Simulation summary

Crystal & System & Functional & Remark & Result \\
\hline
SiH(OSiH₃)₂–OSiH₃ + HF₂⁻ reaction in water (Si–O cleavage, cluster model of HSQ) & microsolvated by 3 extra waters, 1 mol/L etchant, associative route & ωB97M-V/SMD//B3LYP-D4 & this method missed its lab check & overall free-energy barrier ΔG‡ (25 °C, largest climb from the reactants or any earlier minimum) 51.6 kJ mol⁻¹; per-bond log10 TST rate (rate in s⁻¹) for 1 M etchant at T = 25 °C 3.8; log_10 of the per-bond second-order Eyring rate constant (M⁻¹ s⁻¹) at 25 °C in the dilute limit 3.8 \\
aqueous SiF₃-OSiH₃ + HF₂⁻ reaction (Si–O cleavage, SiO₂ cluster model) & A-type (associative) path, +1 explicit H2O, 1 M etchant & r2SCAN-D4/SMD//B3LYP-D4 & this method missed its lab check; with so few waters the barrier may be far off & overall free-energy barrier ΔG‡ (25 °C, largest climb from the reactants or any earlier minimum) 26.2 kJ mol⁻¹; per-bond log10 TST rate (rate in s⁻¹) for 1 M etchant at T = 25 °C 8.2 \\